Computed values

crystal, symmetry, method, plasma energy ħω_p [eV], rms electron group velocity at EF [×10⁵ m/s], figure of merit ρ0λ [×10⁻¹⁶ Ω m²], lowest plasma frequency ωp [eV], maximum Drude plasma frequency [eV], figure of merit ρλ along the optimal transport axis [×10⁻¹⁶ Ω m²]
Rh3Sb, "P6_3/mmc, #194", r²SCAN, 3.89, 3.53, 12.2, 3.40, 4.72, 8.88
SrLaNi2As2, P-3m1, r²SCAN, 3.21, 5.30, 25.9, 0.45, 3.92, 17.4